Task: estimate the r²SCAN+rVV10 result for trisilylamine adsorbed on bare Cu2O(111) (coverage 0.81 per nm², reacted: split into Si3NH8 (on Cu and O) and H (on Cu), 1 Si-H bond opened) (remark: not checked against measurements; the surface is metastable, as it has a lower form; other products may be lower).
Answer: reactive adsorption energy E_ads vs. gas-phase adsorbate (more negative = stronger binding) -2.83 eV

Q: What does HSE06 (partly with r²SCAN force constants) + T-matrix and Boltzmann transport give for the Ru_B defect in cubic boron monoarsenide (charge state +1, free-carrier scattering neglected, defect concentration 1 × 10²⁰ cm⁻³) (remark: the same calculation in r2SCAN missed its lab check on dopants that give free carriers; from a small supercell, whose images affect the defect strongly)?
A: The κ_lat at 300 K with boundary scattering (L = 20 nm) is 19.1 W/m·K, the κ_lat at 300 K with boundary scattering (L = 100 nm) is 50.6 W/m·K and the κ_lat at 300 K with boundary scattering (L = 1000 nm) is 96.1 W/m·K.